Calculated properties

transition-state theory on optB88-vdW//r²SCAN+rVV10 predicts that the reaction [C11H19O2]* + Ru(tmm)(CO)3 → [C11H19O2]Ru(tmm)(CO)2* + CO (Ru(tmm)(CO)3 = tricarbonyl(trimethylenemethane)ruthenium) at a full inhibitor layer of 2,2,6,6-tetramethyl-3,5-heptanedione (enol) (bound by Hthd + OH* → C11H19O2* + H2O; 1.4 per nm²) on OH-terminated amorphous SiO₂ (4.1 OH nm⁻²) (1.45 nm² supercell, gas pressure 10 Pa) (remark: not checked against measurements; an unconfirmed saddle; one patch of a glass that a learned potential made; the reference layer relaxed to a lower form; the slab has a lower form; with estimated vibrations) has a log10 of the net rate per site in s⁻¹ at 150 °C, ignoring competing reactions of -21.8, a log10 of the net rate per site in s⁻¹ at 250 °C, ignoring competing reactions of -18.0 and a log10 of the net rate per site in s⁻¹ at 350 °C, ignoring competing reactions of -15.4.
transition-state theory on rev-vdW-DF2//r²SCAN+rVV10 gives the reaction Hf(NEtMe)4 → C12H31HfN4* + H* (by C-H scission; Hf(NEtMe)4 = tetrakis(ethylmethylamido)hafnium) at a full inhibitor layer of butanal (bound by butanal → C4H7O* + ½ H2; 3.8 per nm²), less one molecule per cell, on bare Ru(0001) (1.57 nm² cell, gas at 10 Pa) (remark: not checked against measurements; assumes that the H is carried off; the inhibitors move aside, over an unknown barrier; with estimated vibrations) a log10 of the net rate per site in s⁻¹ at 150 °C, ignoring competing reactions of -5.0, a log10 of the net rate per site in s⁻¹ at 250 °C, ignoring competing reactions of -5.4 and a log10 of the net rate per site in s⁻¹ at 350 °C, ignoring competing reactions of -5.6.